DFT results

With DFT-HSE06, we obtain for hcp tantalum metal a DOS near EF (about ±0.2 eV) of 1.030 states/eV per atom.

With DFT-r2SCAN, we obtain for ScCr5 [C2/m] (lattice fixed to that of ScMo5) (remark: doubtful) a DOS near EF (about ±0.2 eV) of 0.943 states/eV per atom, a spin polarization near EF of 13.27 %, a Voigt–Reuss–Hill shear modulus of 35.50 GPa, an E_Hill of 87.64 GPa, a largest local spin magnetic moment μ_spin of 3.420 Bohr magnetons and a Poisson's ratio (Voigt–Reuss–Hill average) of 0.234.

Calculations on Ag3Cl5 [C2/m] with DFT-r2SCAN yield a DOS near EF (about ±0.2 eV) of 0.308 states/eV per atom.

With HSE12s, we obtain for TiPd2 [I4/mmm] (under uniaxial strain of +3% in the [100] direction) a DOS near EF (about ±0.2 eV) of 0.404 states/eV per atom and a mean magnitude of the group velocity on the Fermi surface of 4.674 10⁵ m/s.

With rSCAN, we obtain for Sc3BiS2 [Immm] a DOS near EF (about ±0.2 eV) of 0.500 states/eV per atom.

Calculations on MoS2 (molybdenum(IV) sulfide) [R-3m] (lattice fixed to that of NbS2) with HSE06+D3(BJ) yield a DOS near EF (about ±0.2 eV) of 0.291 states/eV per atom, a mean magnitude of the group velocity on the Fermi surface of 4.584 10⁵ m/s, a Voigt–Reuss–Hill shear modulus of 38.47 GPa, an E_Hill of 85.36 GPa, a c11 of 155.6 GPa and a c12 of -11.00 GPa. In experiments on unstrained MoS2 (phase not stated), the Young's modulus is 270 GPa (2D material).

With HSE12s, we obtain for rock-salt mercuric selenide a DOS near EF (about ±0.2 eV) of 0.389 states/eV per atom and a mean magnitude of the group velocity on the Fermi surface of 6.517 10⁵ m/s.

Calculations on Mo3IrN [Pm-3m] with vdW-DF-C09 yield a DOS near EF (about ±0.2 eV) of 0.883 states/eV per atom.

Calculations on ε-dititanium nitride (+2.4% biaxial strain parallel to (100), zero out-of-plane strain) with DFT-PBEsol yield a DOS near EF (about ±0.2 eV) of 0.509 states/eV per atom, an E_strain of 20.86 meV atom⁻¹ and a mean in-plane normal stress in the tension-positive convention of 11.09 GPa.

Calculations on W2PdPtNi2 [P4mm] with LAK yield a DOS near EF (about ±0.2 eV) of 0.774 states/eV per atom.

With MS-PBEl, we obtain for Nb3W5 [Im-3m] (-1.2% biaxial strain in the (001) plane) a DOS near EF (about ±0.2 eV) of 0.457 states/eV per atom.

With DFT (LDA), we obtain for WGe2 (tungsten digermanide) [I4/mmm] a DOS near EF (about ±0.2 eV) of 0.290 states/eV per atom and a mean magnitude of the group velocity on the Fermi surface of 4.621 10⁵ m/s.

Calculations on Hf3Nb3Pt2 [Pmm2] (-1.5% uniaxial strain along [010]) with DFT-PBEsol yield a DOS near EF (about ±0.2 eV) of 0.639 states/eV per atom, an E_strain of 3.911 meV atom⁻¹ and a uniaxial stress (+ tensile, − compressive) of -4.842 GPa.

Calculations on MgSc2Ge2 [P4/mbm] with optPBE-vdW yield a DOS near EF (about ±0.2 eV) of 0.334 states/eV per atom.

Calculations on HfCuSi [P6_3/mmc] with rVV10 yield a DOS near EF (about ±0.2 eV) of 0.369 states/eV per atom.

Calculations on PSe2 [R-3m] with rVV10 yield a DOS near EF (about ±0.2 eV) of 0.488 states/eV per atom.